Computed values

1. Hf1 Si1 W1 [Pnma, #62], point defect Ge_Si, 1 in 8: PBEsol density of states within about 0.4 eV of the Fermi energy 0.398 states/eV per atom
2. hexagonal YSi₂: PBEsol density of states within about 0.4 eV of the Fermi energy 0.536 states/eV per atom
3. Ge1 Si7 Ti3 V1 [P2, #3], neutral point defect v_Ti (next to 2 Ge, 8 Si and 4 Ti), 36-atom cell: optB88-vdW density of states within about 0.4 eV of the Fermi energy 0.424 states/eV per atom
4. WMn2 [P63/mmc], Co substituting for Mn (site 1 of 2), 12.5% Co: HSE06 density of states within about 0.4 eV of the Fermi energy 0.640 states/eV per atom